crystal & system & theory & remark & result \\
\hline
cluster of 3 Sb atoms on W(110) precovered with 0.5 ML of O at threefold sites in a (2×1) pattern & lowest-energy structure found, unreacted with the surface & r2SCAN+rVV10 & this method missed its lab check; a much lower form may have been missed & island binding energy per atom with respect to well-separated adatoms (> 0 if bound) -0.06 eV; single-atom removal energy, referenced to an isolated adatom on the surface -0.05 eV; per-atom atomisation energy of the adsorbed cluster into gas-phase atoms, leaving the clean slab 3.38 eV \\
Mg_n cluster (n = 3) on silylated α-cristobalite SiO$_{2}$(101) (OSiMe3 coverage 2.4 nm⁻², OH coverage 2.4 nm⁻²) & lowest-energy structure found, unreacted with the surface & r2SCAN+rVV10 & this method missed its lab check; an atom lies within the surface; may include a change of the surface itself; includes the cost of raising sunken adatoms to the surface & island binding energy per atom with respect to well-separated adatoms (> 0 if bound) 0.25 eV; single-atom removal energy, referenced to an isolated adatom on the surface 0.64 eV \\
Re4 cluster on Ag(111) & lowest-energy structure found, unreacted with the surface & RPBE & the same calculation in r2SCAN+rVV10 missed its lab check & island binding energy per atom with respect to well-separated adatoms (> 0 if bound) 2.62 eV; single-atom removal energy, referenced to an isolated adatom on the surface 3.94 eV; excess energy per atom relative to the bulk metal 2.98 eV; per-atom atomisation energy of the adsorbed cluster into gas-phase atoms, leaving the clean slab 4.07 eV; fragmentation energy into adsorbed clusters of 2 and 2 atoms 4.56 eV \\
adsorbed Zn2 cluster on otherwise adsorbate-free wurtzite ZnO(10-10) & lowest-energy structure found, unreacted with the surface & r2SCAN+rVV10 & this method missed its lab check & island binding energy per atom with respect to well-separated adatoms (> 0 if bound) -0.07 eV; single-atom removal energy, referenced to an isolated adatom on the surface -0.14 eV; excess energy per atom relative to the bulk metal 0.66 eV; per-atom atomisation energy of the adsorbed cluster into gas-phase atoms, leaving the clean slab 1.02 eV \\
Bi_5 on clean ZrN(100) & lowest-energy structure found, unreacted with the surface & r2SCAN+rVV10 & this method missed its lab check; the flat form isn't level & island binding energy per atom with respect to well-separated adatoms (> 0 if bound) -0.04 eV; per-atom atomisation energy of the adsorbed cluster into gas-phase atoms, leaving the clean slab 2.95 eV; fragmentation energy into adsorbed clusters of 3 and 2 atoms 0.33 eV \\
6-atom Sn cluster on H-passivated Si(111) with one H per surface Si atom & lowest-energy structure found, unreacted with the surface & HSE06+D3(BJ)//r2SCAN+rVV10 & the same calculation in r2SCAN+rVV10 missed its lab check; the intact adatom is only metastable & island binding energy per atom with respect to well-separated adatoms (> 0 if bound) 1.85 eV \\
a 5-atom Au cluster on bare RuO2(110) & lowest form found, unreacted with the surface & r2SCAN+rVV10 & this method missed its lab check; the slab's magnetism may be an artefact & island binding energy per atom with respect to well-separated adatoms (> 0 if bound) 1.12 eV; single-atom removal energy, referenced to an isolated adatom on the surface 1.54 eV; excess energy per atom relative to the bulk metal 0.82 eV; per-atom atomisation energy of the adsorbed cluster into gas-phase atoms, leaving the clean slab 3.00 eV; fragmentation energy into adsorbed clusters of 3 and 2 atoms 1.18 eV \\
5-atom Sb cluster on hydroxylated α-Al$_{2}$O$_{3}$(0001), with 15.3 bridging OH per nm² & lowest-energy structure found, unreacted with the surface & rev-vdW-DF2 & the same calculation in r2SCAN+rVV10 missed its lab check & island binding energy per atom with respect to well-separated adatoms (> 0 if bound) 1.80 eV; single-atom removal energy, referenced to an isolated adatom on the surface 1.16 eV; per-atom atomisation energy of the adsorbed cluster into gas-phase atoms, leaving the clean slab 2.41 eV; fragmentation energy into adsorbed clusters of 3 and 2 atoms 1.61 eV \\
Ta_5 on clean TaC(100) & lowest-energy structure found, unreacted with the surface & DFT-PBEsol & the same calculation in r2SCAN+rVV10 missed its lab check; the intact adatom is only metastable & island binding energy per atom with respect to well-separated adatoms (> 0 if bound) 1.79 eV; single-atom removal energy, referenced to an isolated adatom on the surface 1.40 eV \\
3-atom rhodium cluster supported on monolayer PtSe$_{2}$ in the 1T phase & lowest-energy structure found, unreacted with the surface & rev-vdW-DF2 & the same calculation in r2SCAN+rVV10 missed its lab check; rests on an intact structure that is metastable against reacting with the surface; the flat form isn't level & island binding energy per atom with respect to well-separated adatoms (> 0 if bound) 0.37 eV \\
6-atom tungsten nucleus on the clean monoclinic ZrO$_{2}$(-111) surface & lowest-energy structure found, unreacted with the surface & HSE06+D3(BJ)//r2SCAN+rVV10 & the same calculation in r2SCAN+rVV10 missed its lab check; rests on an intact structure that is metastable against reacting with the surface & island binding energy per atom with respect to well-separated adatoms (> 0 if bound) 2.91 eV; per-atom atomisation energy of the adsorbed cluster into gas-phase atoms, leaving the clean slab 5.35 eV; fragmentation energy into adsorbed clusters of 4 and 2 atoms 4.19 eV \\
Nb_2 on F-terminated TiN(111), F filling every site of the next N layer & lowest-energy configuration found, surface reaction allowed & RPBE & the same calculation in r2SCAN+rVV10 missed its lab check; it reacts with the surface, and a lower structure may well be missing; an idealized termination & island binding energy per atom with respect to well-separated adatoms (> 0 if bound) 1.26 eV; excess energy per atom relative to the bulk metal 2.56 eV; per-atom atomisation energy of the adsorbed cluster into gas-phase atoms, leaving the clean slab 3.83 eV \\
a 4-atom Ru cluster on monolayer MoTe2 & lowest form found, unreacted with the surface & r2SCAN+rVV10 & this method missed its lab check; an atom lies within the surface; includes the cost of raising sunken adatoms to the surface; rests on an intact structure that is metastable against reacting with the surface & island binding energy per atom with respect to well-separated adatoms (> 0 if bound) -0.35 eV; single-atom removal energy, referenced to an isolated adatom on the surface 0.82 eV \\
5-atom Mg cluster on the bare, p(2×2)-reconstructed Ge(100) surface with buckled dimers & lowest-energy structure found, unreacted with the surface & DFT-PBEsol & the same calculation in r2SCAN+rVV10 missed its lab check; an atom lies within the surface; a larger cell may hold a lower, longer shape; the flat form isn't level & island binding energy per atom with respect to well-separated adatoms (> 0 if bound) 0.17 eV; excess energy per atom relative to the bulk metal -0.23 eV; per-atom atomisation energy of the adsorbed cluster into gas-phase atoms, leaving the clean slab 1.95 eV; fragmentation energy into adsorbed clusters of 3 and 2 atoms 0.60 eV \\
Zn_2 on clean β-Si$_{3}$N$_{4}$(0001) & lowest-energy structure found, unreacted with the surface & rev-vdW-DF2 & the same calculation in r2SCAN+rVV10 missed its lab check; the intact adatom is only metastable; the surface is metastable, as it has a lower form; the flat form isn't level & island binding energy per atom with respect to well-separated adatoms (> 0 if bound) -0.20 eV; single-atom removal energy, referenced to an isolated adatom on the surface -0.41 eV \\
a 3-atom Fe cluster on bare RuAl(110) & lowest form found, unreacted with the surface & r2SCAN+rVV10 & this method missed its lab check; the program warned about an electronic state; the slab's magnetism may be an artefact & island binding energy per atom with respect to well-separated adatoms (> 0 if bound) 0.09 eV; single-atom removal energy, referenced to an isolated adatom on the surface 0.13 eV; excess energy per atom relative to the bulk metal 0.63 eV; per-atom atomisation energy of the adsorbed cluster into gas-phase atoms, leaving the clean slab 4.25 eV \\
a 4-atom Pd cluster on Ir(111) & lowest form found, unreacted with the surface & DFT-PBEsol & the same calculation in r2SCAN+rVV10 missed its lab check & island binding energy per atom with respect to well-separated adatoms (> 0 if bound) 0.26 eV; single-atom removal energy, referenced to an isolated adatom on the surface 0.40 eV; excess energy per atom relative to the bulk metal 0.22 eV; per-atom atomisation energy of the adsorbed cluster into gas-phase atoms, leaving the clean slab 4.22 eV; fragmentation energy into adsorbed clusters of 2 and 2 atoms 0.62 eV \\
a 4-atom Pd cluster on hydroxylated monoclinic HfO2(-111), with 2.3 terminal OH and 2.3 bridging OH per nm² & lowest form found, unreacted with the surface & rev-vdW-DF2 & the same calculation in r2SCAN+rVV10 missed its lab check; may include a change of the surface itself & island binding energy per atom with respect to well-separated adatoms (> 0 if bound) 0.10 eV; single-atom removal energy, referenced to an isolated adatom on the surface 0.92 eV; excess energy per atom relative to the bulk metal 1.55 eV; per-atom atomisation energy of the adsorbed cluster into gas-phase atoms, leaving the clean slab 2.47 eV; fragmentation energy into adsorbed clusters of 2 and 2 atoms 1.10 eV \\
a 5-atom Co cluster on bare rutile TiO2(110) & lowest form found, unreacted with the surface & rev-vdW-DF2 & the same calculation in r2SCAN+rVV10 missed its lab check; an atom lies within the surface; includes the cost of raising sunken adatoms to the surface; another search's cluster is lower in this method; depends on the slab's thickness & island binding energy per atom with respect to well-separated adatoms (> 0 if bound) 0.24 eV; single-atom removal energy, referenced to an isolated adatom on the surface 0.91 eV \\